ScNbCu (space group P4/nmm) by DFT (r2SCAN) => real part of the relative permittivity at 633 nm 0.91, ε_2 at 633 nm 23
ZrCd (space group P4/nmm, #129) by DFT (r2SCAN) => E_form -0.14 eV/atom
CeSbTe (space group P4/nmm, #129) by r2SCAN+rVV10 => highest spin moment in any atom-centred sphere 0.93 μB
CsSrPdF6 (space group Imma, #74) by DFT (r2SCAN) => effective hole mass parallel to b 1.0 m_0